First-principles data

Formula  System  Method  Remark  Result
Si-Si cleavage step of SiGe etching by aqueous HF (modeled with the SiH₂(OH)-Si(SiH₃)(GeH₃)₂ cluster)  3 extra explicit H2O, [etchant] = 1 M, associative pathway  r²SCAN-D4/SMD//B3LYP-D4  this method missed its lab check  free energy of the pre-reaction complex with respect to the isolated reactants at 25 °C 17.7 kJ mol⁻¹; relative Gibbs free energy of TS1 (Si-F bond forming and 2 H transfers, 25 °C, separated reactants set to zero) 49.9 kJ mol⁻¹; ΔG for forming the first intermediate, an adduct, from the separate reactants at 25 °C 42.4 kJ mol⁻¹; relative Gibbs energy of TS2 (Si-Si cleavage, 25 °C, separated reactants = 0) 63.0 kJ mol⁻¹; G_rel of intermediate 2 after bond scission and attachment of a new group to the center (25 °C, reference: separated reactants) 42.4 kJ mol⁻¹; ΔGPC relative to isolated reactants (T = 25 °C) -76.0 kJ mol⁻¹
the aqueous cleavage of the Si-O bond of Si(OH)2F-OSi(OH)3 (a cluster model of SiO2) by OH⁻  2 further explicit waters, etchant at 1 mol/L, associative path  PBE0-D3(BJ)/SMD//B3LYP-D4  this method missed its lab check  free energy of the pre-reaction complex with respect to the isolated reactants at 25 °C -50.0 kJ mol⁻¹; first transition-state free energy with respect to infinitely separated reactants (silicon–oxygen bond formation and hydrogen transfer, 25 °C) -11.1 kJ mol⁻¹; Gibbs free energy of the intermediate (adduct) relative to the separated reactants at 25 °C -47.4 kJ mol⁻¹; relative free energy of TS2 at 25 °C (Si-O cleavage, separated reactants taken as zero) -9.1 kJ mol⁻¹; ΔGPC relative to isolated reactants (T = 25 °C) -37.5 kJ mol⁻¹
H₃PO₄-mediated Si–N bond cleavage in the Si(NH₂)₃-NHSiF₃ cluster model of SiN_x in water  3 extra explicit H2O, [etchant] = 1 M, associative pathway  ωB97M-V/SMD//B3LYP-D4  this method missed its lab check  free energy of the pre-reaction complex with respect to the isolated reactants at 25 °C -1.3 kJ mol⁻¹; activation free energy from the separated reactants to the first transition state (Si–O bond formation) at 25 °C 22.1 kJ mol⁻¹; ΔG for forming the first intermediate, an adduct, from the separate reactants at 25 °C 21.6 kJ mol⁻¹; free energy at 25 °C of the second activated complex (3 hydrogen transfers) relative to the sum of the individual reactant free energies 21.7 kJ mol⁻¹; Gibbs energy ΔG of the 2nd intermediate (addition complex) relative to the infinitely separated reactants at 25 °C -40.5 kJ mol⁻¹; ΔG(TS3, H transfer) vs. separated reactants at 25 °C 22.1 kJ mol⁻¹
H₃PO₄ attack on a GaCl₂(H₂O)-NH₂ cluster representing GaN with Ga–N bond rupture in aqueous medium  3 additional explicit water molecules, 1 M etchant, pathway in which the metal first binds the incoming group  PBE0-D3(BJ)/SMD//B3LYP-D4  this method missed its lab check; includes the metal's uptake of water; the metal may hold too few waters  free energy of the pre-reaction complex with respect to the isolated reactants at 25 °C 10.8 kJ mol⁻¹; ΔG(INT) relative to isolated reactants (bond unbroken, new metal-bound group other than H₂O, T = 25 °C) -13.7 kJ mol⁻¹; relative free energy of TS2 at 25 °C (Ga-N cleavage, separated reactants taken as zero) 48.8 kJ mol⁻¹; ΔGPC relative to isolated reactants (T = 25 °C) -21.7 kJ mol⁻¹